compound & system & method & remark & result \\
\hline
pristine cubic TaN(100), distorted & reaction [C2H6N]* + HfCl4 → Cl* + [C2H6N]HfCl3 at a full inhibitor layer of bis(dimethylamino)dimethylsilane (bound by SiMe2(NMe2)2 → SiC4H12N* + C2H6N*; 1.3 per nm²), 1.54 nm² supercell, gas pressure 10 Pa & transition-state theory on r2SCAN+rVV10 & not checked against measurements; from a constrained structure, not a true saddle; in the adsorbed product the ligand only bridges to the surface; its electronic state is in doubt; the ideal slab's distortion is peculiar to this cell; the true top may be higher; with estimated vibrations & log10(k$_{rev}$/s⁻¹) at 250 °C 12.2 \\
clean C54-TiSi$_{2}$(001) surface & reaction Hf(NMe2)4 → C8H23HfN4* + H* (by C-H scission; Hf(NMe2)4 = tetrakis(dimethylamido)hafnium) at a full inhibitor layer of butanethiol (bound by BuSH → C4H9S* + H*; 5.1 per nm²), 1.57 nm² supercell, gas pressure 10 Pa & transition-state theory on r2SCAN+rVV10 & not checked against measurements; a higher saddle may lie on the way; a product has no bond to the surface, and might desorb; an unconfirmed saddle; the slab has a lower form; with estimated vibrations & log10(k$_{rev}$/s⁻¹) at 250 °C 0.2 \\
bare copper(111) & reaction HfCp(NMe2)3 → C11H22HfN3* + H* (by C-H scission; HfCp(NMe2)3 = (cyclopentadienyl)tris(dimethylamido)hafnium) at a full inhibitor layer of isopropanol (bound by iPrOH → C3H7O* + ½ H2; 3.4 per nm²), 1.48 nm² supercell, gas pressure 10 Pa & transition-state theory on r2SCAN+rVV10 & not checked against measurements; a product has no bond to the surface, and might desorb; the inhibitors move aside, over an unknown barrier; with estimated vibrations & log10(k$_{rev}$/s⁻¹) at 250 °C 11.6 \\
clean TiN(100) surface & reaction [C4H7O]* + MoO2Cl2 → Cl* + [C4H7O]MoO2Cl* at a full inhibitor layer of butanal (bound by butanal → C4H7O* + ½ H2; 5.6 per nm²), 1.78 nm² supercell, gas pressure 10 Pa & transition-state theory on rev-vdW-DF2//r2SCAN+rVV10 & not checked against measurements; from a constrained structure, not a true saddle; the top may be a constrained point on the way into the layer; with estimated vibrations & log10(k$_{rev}$/s⁻¹) at 400 °C -0.2; lg of the reactive collision probability at the surface at 400 °C -11.7 \\
bare cobalt(0001) & reaction C4H9S* → C4H9* + S* at a full inhibitor layer of butanethiol (bound by BuSH → C4H9S* + ½ H2; 6.1 per nm²), supercell area of 1.47 nm² & transition-state theory on optB88-vdW//r2SCAN+rVV10 & r2SCAN+rVV10 missed its lab check on layers' densities and losses; other bonds change too; the products may lie far above their lowest places; with estimated vibrations & log10(k$_{rev}$/s⁻¹) at 250 °C 12.3 \\
Mo(110) with a (2×1) array of threefold-coordinated O adatoms at a coverage of 0.5 ML & reaction MoF6 → MoF5* + F*, 1.12 nm² supercell, gas pressure 10 Pa & transition-state theory on optB88-vdW//r2SCAN+rVV10 & r2SCAN+rVV10 missed its lab check on sticking probabilities; from a constrained structure, not a true saddle; its electronic state is in doubt; with estimated vibrations & log10(k$_{rev}$/s⁻¹) at 250 °C 4.4 \\
W(110) with a (2×1) array of threefold-coordinated O adatoms at a coverage of 0.5 ML & reaction MoOCl4 → MoOCl3* + Cl*, 1.13 nm² supercell, gas pressure 10 Pa & transition-state theory on rev-vdW-DF2//r2SCAN+rVV10 & this method missed its lab check on sticking probabilities; a structure isn't fully relaxed; with estimated vibrations & log10(k$_{rev}$/s⁻¹) at 250 °C 3.1; lg of the reactive collision probability at the surface at 250 °C 0.0 \\
bare ruthenium(0001) & reaction HfCp2Me2 → C12H15Hf* + H* (by C-H scission; HfCp2Me2 = bis(cyclopentadienyl)dimethylhafnium) at a full inhibitor layer of (dimethylamino)trimethylsilane (bound by SiMe3(NMe2) → SiC5H14N* + ½ H2; 1.9 per nm²), less one molecule per cell,, 1.57 nm² supercell, gas pressure 10 Pa & transition-state theory on optB88-vdW//r2SCAN+rVV10 & not checked against measurements; an unconfirmed saddle; no path to this product was searched; the inhibitors move aside, over an unknown barrier; with estimated vibrations & log10(k$_{rev}$/s⁻¹) at 250 °C 4.9 \\
pristine W-terminated WC(0001) surface & reaction Hf(NMe2)4 → C8H23HfN4* + H* (by C-H scission; Hf(NMe2)4 = tetrakis(dimethylamido)hafnium) at a full inhibitor layer of aniline (bound by aniline → C6H6N* + ½ H2; 3.4 per nm²), less one molecule per cell,, 0.88 nm² supercell, gas pressure 10 Pa & transition-state theory on optB88-vdW//r2SCAN+rVV10 & not checked against measurements; the layer has a lower form; with estimated vibrations & log10(k$_{rev}$/s⁻¹) at 250 °C 8.6; lg of the reactive collision probability at the surface at 250 °C -1.8 \\
amorphous HfO2 with 6.7 OH per nm² & reaction [CH3S]* + HfCl4 → Cl* + [CH3S]HfCl3 at a full inhibitor layer of methanethiol (bound by MeSH + OH* → CH3S* + H2O; 3.3 per nm²), less one molecule per cell,, 1.19 nm² cell, gas at 10 Pa & transition-state theory on ωB97M-V//r2SCAN+rVV10 & not checked against measurements; from a constrained structure, not a true saddle; in the adsorbed product the ligand only bridges to the surface; one patch of a glass that a learned potential made; the true top may be higher; with estimated vibrations & log10(k$_{rev}$/s⁻¹) at 250 °C 6.5 \\
disordered RuO$_{2}$ on Ru(0001) with an OH density of 3.8 nm⁻² (ruthenium native-oxide model) & reaction MoCl5 → MoCl4* + Cl* at a full inhibitor layer of aniline (bound by aniline + OH* → C6H6N* + H2O; 3.8 per nm²), less one molecule per cell,, 1.57 nm² supercell, gas pressure 10 Pa & transition-state theory on r2SCAN+rVV10 & not checked against measurements; from a constrained structure, not a true saddle; its electronic state is in doubt; one patch of a glass that a learned potential made; with estimated vibrations & log10(k$_{rev}$/s⁻¹) at 400 °C 7.9; log₁₀ of the forward reaction rate per surface site (s⁻¹) at 400 °C, back reaction ignored 4.1 \\
amorphous Al2O3 with 7.2 OH per nm² & reaction O-H* + Si3H8 → O-SiH2(SiH3)* + SiH4, 1.11 nm² cell, gas at 10 Pa & transition-state theory on HSE06-D3(BJ)//r2SCAN+rVV10 & r2SCAN+rVV10 missed its lab check on sticking probabilities; one patch of a glass that a learned potential made; other bonds change too; the slab has a lower form; with estimated vibrations & log10(k$_{rev}$/s⁻¹) at 250 °C -4.5; lg of the reactive collision probability at the surface at 250 °C -6.4 \\
amorphous InGaZnO4 with 6.9 OH per nm² & reaction O-H* + Hf(OtBu)4 → O-Hf(OtBu)3* + tBuOH (Hf(OtBu)4 = tetrakis(tert-butoxo)hafnium), 2.33 nm² cell, gas at 10 Pa & transition-state theory on ωB97M-V//r2SCAN+rVV10 & r2SCAN+rVV10 missed its lab check on sticking probabilities; one patch of a glass that a learned potential made; the slab has a lower form & log10(k$_{rev}$/s⁻¹) at 250 °C 11.9; lg of the reactive collision probability at the surface at 250 °C 0.0 \\
bare platinum(111) & reaction Ru(chd)(CO)3 → Ru(chd)(CO)2* + CO* (Ru(chd)(CO)3 = tricarbonyl(1,3-cyclohexadiene)ruthenium), 1.07 nm² supercell, gas pressure 10 Pa & transition-state theory on rev-vdW-DF2//r2SCAN+rVV10 & this method missed its lab check on sticking probabilities; a higher saddle may lie on the way; an unconfirmed saddle; from a constrained structure, not a true saddle; its electronic state is in doubt & log10(k$_{rev}$/s⁻¹) at 250 °C 1.2 \\
clean tetragonal W$_{2}$N(001) with a β-Mo$_{2}$N-type structure & reaction MoCl5 → MoCl3* + Cl* + Cl* (in which further bonds part too), 1.46 nm² supercell, gas pressure 10 Pa & transition-state theory on r2SCAN+rVV10 & this method missed its lab check on sticking probabilities; other bonds change too; the slab has a lower form & log10(k$_{rev}$/s⁻¹) at 250 °C 6.1 \\
a-Ta$_{2}$O$_{5}$ (4.7 OH/nm²) & reaction [C2H5O]* + MoCl5 → Cl* + [C2H5O]MoCl4 at a full inhibitor layer of ethanol (bound by EtOH + OH* → C2H5O* + H2O; 4.7 per nm²), less one molecule per cell,, 1.27 nm² supercell, gas pressure 10 Pa & transition-state theory on rev-vdW-DF2//r2SCAN+rVV10 & not checked against measurements; from a constrained structure, not a true saddle; in the adsorbed product the ligand only bridges to the surface; one patch of a glass that a learned potential made; the slab has a lower form; the top may be a constrained point on the way into the layer; with estimated vibrations & log10(k$_{rev}$/s⁻¹) at 400 °C 5.0 \\